DFT results

crystal; space group; system; functional; result
1T-RhTe2; P-3m1; P substituting for Te, 1 in 18; PBE+D3(BJ); "lattice parameter a 3.900 angstrom; unit-cell parameter c 5.272 angstrom; mean dopant-site bond length (CN = 3) 2.291 angstrom; change in cell volume per atom -0.694 %"
monoclinic indium disilicate (In₂Si₂O₇); #12; N(O) (site 2 of 3), doped with 4.76% nitrogen; LDA; "net μ_spin per cell 1 μ_B; largest atomic spin magnetic moment 0.447 μ_B"